DFT results

| compound | symmetry | system | functional | remark | result |
|---|---|---|---|---|---|
| monoclinic CoAuBi3 | P21/m, no. 11 | - | PET-OMat-S (machine-learned potential) | - | incompressibility 46 GPa |
| rhombohedral Ta4Cr | R-3m, no. 166 | on the lattice of V4Cr | hybrid DFT (HSE06) | - | computed E_g 0.00 eV |
| orthorhombic Pb2Ge3SeTe4 | Imm2, no. 44 | - | PET-OMat-S (machine-learned potential) | - | softest optical mode frequency at q = 0 (negative if unstable) -81.42 cm-1 |
| monoclinic SnPtS2Se2 | C2/m, no. 12 | +1.6% uniaxial strain along [001], other dimensions held | r²SCAN+D3(BJ) | - | total energy per atom referenced to zero strain 2.581 meV/atom; uniaxial stress (tension positive) 2.202 GPa |
| In2Ga2AsP3 | Pmm2 | - | hybrid DFT (HSE06) | - | computed smallest direct gap 1.374 eV |
| orthorhombic Sc3InYN5 | Imm2, no. 44 | - | TASK | - | conduction-band effective mass 0.37 m_e |
| V3C2N | Immm | +1% biaxial strain in the (001) plane | DFT (r2SCAN) | - | computed E_g 0.00 eV |
| hexagonal SrPt5 | P6/mmm, no. 191 | +2.4% biaxial strain in the (10-10) plane | DFT (r2SCAN) | without LO-TO splitting | highest-frequency Γ mode without LO–TO splitting 205 cm-1 |
| tetragonal Sn4PbSe5 | I4/m, no. 87 | - | DFT (PBEsol) | without LO-TO splitting | highest-frequency Γ mode without LO–TO splitting 130 cm-1 |
| trigonal Ta2V4C3 | P3m1, no. 156 | - | SevenNet-0 (machine-learned potential) | - | average volume per atom 12.3 Å^3/atom |
| rhombohedral MgCrCl6 | R-3, no. 148 | - | MACE-MPA-0 (machine-learned potential) | - | average volume per atom 22.4 Å^3/atom |
| monoclinic As3PTe6 | Cm, no. 8 | - | HSE06+D3(BJ) | - | heat of formation 0.03 eV/atom |
| cubic Cu2P | Fm-3m, no. 225 | - | DFT (r2SCAN) | - | average volume per atom 13.5 Å^3/atom |
| cubic Sr6HfO8 | Fm-3m, no. 225 | - | DFT (r2SCAN) | - | average volume per atom 17.3 Å^3/atom |
| SnGe5Si2 | Cmm2 | +4.5% biaxial strain in the (001) plane | DFT (PBEsol) | without LO-TO splitting | highest-frequency Γ mode without LO–TO splitting 348 cm-1 |
| hexagonal ScAuO2 | P63/mmc, no. 194 | - | DFT (r2SCAN) | - | heat of formation -2.44 eV/atom |
| Mg3TaIr4 | P4/mmm | - | DFT (r2SCAN) | - | heat of formation -0.62 eV/atom |
| CsKAsH | P3m1 | on the lattice of CsKPH | B1WC | without LO-TO splitting | highest-frequency Γ mode without LO–TO splitting 1932 cm-1 |
| SbOCl2Br | C2/m | - | r²SCAN+D3(BJ) | without LO-TO splitting | highest-frequency Γ mode without LO–TO splitting 774 cm-1 |
| WC-type MoC | - | +1% biaxial strain in the (10-10) plane | DFT (PBEsol) | - | average volume per atom 10.3 Å^3/atom |
| Rb2NaAuO | P4/mmm | - | PBEsol+D3 | - | conduction-band effective mass 0.31 m_e |
| TiCo2Al2 | I4/mmm | at 4 GPa | PBEsol+DMFT | - | computed E_g 0.00 eV |
| orthorhombic Sn5PbS2Se2Te2 | Amm2, no. 38 | - | DFT (PBEsol) | - | heat of formation -0.38 eV/atom |
| hexagonal Hf2S | P63/mmc, no. 194 | +1.5% biaxial strain in the (0001) plane | hybrid DFT (HSE06) | - | average volume per atom 19.8 Å^3/atom |